{"compound": "Ti6BSb2", "space_group": "P-62m", "system": "Hf at the Ti position (14-fold site), sublattice concentration 1/18", "method": "MS1", "DOS within ~0.4 eV of EF [states/eV per atom]": 0.590}